Calculated properties

Q: What does r2SCAN meta-GGA give for NiTa2S2O4 (Cm) (remark: doubtful: the cell and its end members may not have kept one structure)?
A: The energy of mixing from NiTa2O6 and NiTa2S6 in the P42/mnm structure is 126.6 meV/atom.

Q: What does r2SCAN meta-GGA give for Ni2Ta4S7O5 (Amm2) (remark: doubtful: the cell and its end members may not have kept one structure)?
A: The energy of mixing from NiTa2O6 and NiTa2S6 in the P42/mnm structure is 107.6 meV/atom.